| formula | symmetry | system | functional | work function Φ [eV] |
|---|---|---|---|---|
| La₂Bi(0 0 1) surface | I4/mmm | La termination above Bi | r2SCAN+rVV10 | 2.44 |
| Zr₅Si₂Te(1 0 1) surface | I4/mcm | Si termination above Zr | DFT-r2SCAN | 3.80 |
| Ca₃MgNi₂(2 0 1̄) surface | C2/m | half a layer of Ca termination above Mg | r2SCAN+rVV10 | 2.64 |
| MoSn₂(0001) surface | P6₂22 | half a layer of Sn termination above Sn | DFT-r2SCAN | 4.52 |
| Y₂Co₂In(0 1 0) surface | Cmmm | In termination above Y | DFT-r2SCAN | 4.34 |
| Au₃Sn₂Sb₂(4 0 1̄) surface | C2/m | Sn termination above Au | r2SCAN+rVV10 | 4.51 |
| ZrAl3-type Pd₃In(1 0 1) surface | - | Pd termination above Pd and In | DFT-r2SCAN | 4.43 |
| Sr2FeMoO6 | Fm-3m | (100) surface, ending in FeMoO4 over Sr2O2 | DFT-r2SCAN | 4.02 |
| SrIr₂Ge₂(0 0 1) surface | I4/mmm | half a layer of Sr termination above Ge | DFT-r2SCAN | 1.66 |
| Cu₂MnIn(1 0 0) surface | Fm3̄m | 2 Cu termination above MnIn | DFT-r2SCAN | 4.30 |
| V₆CoGa(1 0 0) surface | Pm3̄ | V₂Ga termination above V | DFT-r2SCAN | 4.49 |
| Hf₄TiN₅(1 0 0) surface | I4/m | HfN termination above HfN and TiN | DFT-r2SCAN | 2.73 |
| Ti₄P₃(1 1 0) surface | I4̄3d | P termination above TiP | DFT-r2SCAN | 4.48 |
| NiPt₅(1 0 3) surface | P4/mmm | NiPt₅ termination above NiPt₅ | DFT-r2SCAN | 5.50 |
| Zr₂Ru₃Sb₂(011̄2) surface | R3m | half a layer of Ru termination above 2 Sb | DFT-r2SCAN | 4.60 |
| ScMgCo4 | F-43m | (111) surface, ending in half a plane of Co over Mg | DFT-r2SCAN | 3.35 |